When CsMgBi (space group Pnma) is calculated with r2SCAN+rVV10, the shear modulus is 18 GPa and the modulus of elasticity in tension is 45 GPa.
When orthorhombic La$_{2}$BC (space group Cmcm) is calculated with r2SCAN meta-GGA, the volume is 21.6 Å3/atom.
We ran r2SCAN meta-GGA on the hexagonal thorium germanide ThGe (20$\bar{2}$1) surface (space group P6$_{3}$/mmc) and found that its surface energy γ is 1.31 J/m2.
When triclinic GdYBi$_{22}$As$_{8}$Te$_{24}$ (space group P1) is calculated with r2SCAN+rVV10, the formation energy is -0.25 eV per atom.
We ran r2SCAN meta-GGA on Sn3Ta7O20 (space group Cc) and found that its volume is 13.1 Å3/atom.
We ran RPBE on the tetragonal magnesium cadmium telluride MgCdTe$_{2}$ (112) surface (space group P$\bar{4}$m2) (remark: relaxed again to a volume 8% larger than its try's) and found that its RPBE adsorption energy of H is 1.63 eV.
When NdAl3C3 (space group P63/mmc) is calculated with r2SCAN meta-GGA, the shear modulus is 134 GPa and the modulus of elasticity in tension is 314 GPa.
When H in an interstitial position in ZrSi2-type TiGe$_{2}$ is calculated with r2SCAN meta-GGA (remark: in a cell of 12 atoms), the interstitial hydrogen binding energy is -1.23 eV and the excess volume of the cell with one added H atom over the pristine cell is 5.2 Å³.
When tetragonal Ba$_{6}$Fe$_{7}$O$_{16}$Cl (space group I$\bar{4}$2d) is calculated with r2SCAN+U+rVV10, the maximum local moment m$_{max}$ is 3.70 Bohr magnetons, the net magnetization is 0.10 T and the energetic preference for ferromagnetism over the lowest-lying alternative ordering is -246 meV per magnetic atom.
When hexagonal Y$_{2}$Co$_{3}$Ga intermetallic (space group P6$_{3}$/mmc) is calculated with r2SCAN meta-GGA, the shear modulus is 45 GPa and the modulus of elasticity in tension is 118 GPa.
When TaO(BO3) (behierite, I41/amd) is measured, the density is 7.86 g/cm³. When orthorhombic TaO(BO$_{3}$) (space group Imma) is calculated with r2SCAN+rVV10, the calculated density is 5.42 g/cc, the decomposition energy ΔE$_{d}$ (compound minus competing phases) is 152 meV atom⁻¹ and the cohesive energy is 7.18 eV per atom.
When tetragonal yttrium bismuth nitride Y$_{2}$BiN (space group P4/nmm) is calculated with r2SCAN meta-GGA, the bulk modulus K is 76 GPa.